[r2SCAN+rVV10 shifted to the HSE06 gap] BaAu₂S₂ in I4₁/amd, No. 141: ordinary index no at 589 nm (E ⊥ c) = 2.59, refractive index for 589 nm light polarised parallel to the c-axis = 2.68